Simulation summary

C$_{10}$H$_{6}$CoN$_{6}$NaO$_{8}$ (space group P$\bar{1}$) | r2SCAN+rVV10 | specific heat at constant volume at 298 K 0.880 J/g·K
orthorhombic C2H8B2F6LiNO (space group Cmcm, orthorhombic) | r2SCAN+rVV10 | specific heat at constant volume at 298 K 1.23 J/g·K